Calculated properties

Formula; Case; Functional; Remark; Barrier height from the separately adsorbed reactants [eV]
reaction Ru(CH2CHCHCH2)(PhEt)* + O* → Ru(PhEt)* + CH2CHCHCH2O* on Ru(0001) precovered with 5.0 O per nm²; 1.59 nm² cell, PhEt: ethylbenzene; optB88-vdW//rev-vdW-DF2; "the same calculation in rev-vdW-DF2 missed its lab check on clean surfaces' barriers; a pose with a barely broken bond is lower; an adsorbed state may be short-lived; the barrier may be far too high, as the path may not begin at the reactant's lowest pose; only an estimate, as no saddle converged"; 1.86